## CaSn₂N₂ in R-3m
r2SCAN+rVV10 results
shear modulus μ: 26 GPa
Young's modulus: 65 GPa

## Na₂LiPd₂ in I4/mmm
r2SCAN meta-GGA results
shear modulus μ: 11 GPa
Young's modulus: 28 GPa

## ZrNb2C2 in R-3m
r2SCAN meta-GGA results
shear modulus μ: 131 GPa
Young's modulus: 330 GPa

## Mn₇Al₂Bi₆ in C2/m
r2SCAN meta-GGA results
shear modulus μ: 24 GPa
Young's modulus: 62 GPa

## Cs2Li2CoO4 in P-1
r2SCAN+U results
shear modulus μ: 20 GPa
Young's modulus: 52 GPa

## TlPt₂Se₃ in P-3m1
r2SCAN+rVV10 results
shear modulus μ: 24 GPa
Young's modulus: 60 GPa

## Mg₃In₆Te₈ in P-3m1
r2SCAN+rVV10 results
shear modulus μ: 18 GPa
Young's modulus: 45 GPa

## Al₂Hf₅N₃ in R-3m
r2SCAN meta-GGA results
shear modulus μ: 131 GPa
Young's modulus: 317 GPa

## BiO2 in Pna21
r2SCAN+rVV10 results
shear modulus μ: 45 GPa
Young's modulus: 113 GPa

## ScNiAl in Cmcm
r2SCAN meta-GGA results
shear modulus μ: 68 GPa
Young's modulus: 172 GPa

## MnW₇Se₁₅Br in Cm
r2SCAN+rVV10 results
shear modulus μ: 30 GPa
Young's modulus: 74 GPa

## Ru7RhGe12 in P21212
r2SCAN meta-GGA results
shear modulus μ: 87 GPa
Young's modulus: 225 GPa

## Ba₆Sb₂Te₃ in R-3c
r2SCAN+rVV10 results
shear modulus μ: 12 GPa
Young's modulus: 31 GPa

## Sr₂Y₃O₃N₂ in I4/mmm
r2SCAN+rVV10 results
shear modulus μ: 89 GPa
Young's modulus: 217 GPa

## MnNi₈Ga₇ in Pmmm
r2SCAN meta-GGA results
shear modulus μ: 47 GPa
Young's modulus: 129 GPa

## KLa3Te4 in P63/mmc
r2SCAN+rVV10 results
shear modulus μ: 19 GPa
Young's modulus: 49 GPa

## ZrSiO in P4/nmm
r2SCAN meta-GGA results
shear modulus μ: 122 GPa
Young's modulus: 301 GPa

## SmAcO₂I₂ in Pmma
r2SCAN meta-GGA results
shear modulus μ: 17 GPa
Young's modulus: 40 GPa

## Rb₂WS₄ in C2/m
r2SCAN+rVV10 results
shear modulus μ: 7 GPa
Young's modulus: 17 GPa

## AgGaP₂S₆ in P312
r2SCAN+rVV10 results
shear modulus μ: 18 GPa
Young's modulus: 46 GPa

## MgSiB2 in P42/mmc
r2SCAN meta-GGA results
shear modulus μ: 81 GPa
Young's modulus: 201 GPa

## La₅Sc₃Ti₃O₁₈ in P-1
r2SCAN meta-GGA results
shear modulus μ: 84 GPa
Young's modulus: 217 GPa

## Zr₄AlPb₂N₂ in R3m
r2SCAN meta-GGA results
shear modulus μ: 31 GPa
Young's modulus: 79 GPa

## ordered ZrVGe₀.₇₅Si₀.₂₅ in Pmmn
r2SCAN meta-GGA results
shear modulus μ: 81 GPa
Young's modulus: 205 GPa

## Sc₄Ti₃WN₈ in R-3m
r2SCAN meta-GGA results
shear modulus μ: 185 GPa
Young's modulus: 451 GPa

## rock-salt BaTe
r2SCAN+rVV10 results
shear modulus μ: 19 GPa
Young's modulus: 47 GPa

## Hf₉N₈Te₈ in R-3m
r2SCAN meta-GGA results
shear modulus μ: 41 GPa
Young's modulus: 107 GPa

## Li₃Zr₂Ir₄Te₁₂ in P-3m1
r2SCAN+D4 results
shear modulus μ: 29 GPa
Young's modulus: 73 GPa

## Sr₂NbO₄ in I4/mmm
r2SCAN+rVV10 results
shear modulus μ: 71 GPa
Young's modulus: 183 GPa

## BeAu₂O₃(OH)F in P2₁/m
r2SCAN+rVV10 results
shear modulus μ: 26 GPa
Young's modulus: 72 GPa

## Pt₁₂Cu₈Be in C2/m
r2SCAN meta-GGA results
shear modulus μ: 75 GPa
Young's modulus: 203 GPa

## AgTaMoS₄ in Pmma
r2SCAN+rVV10 results
shear modulus μ: 23 GPa
Young's modulus: 59 GPa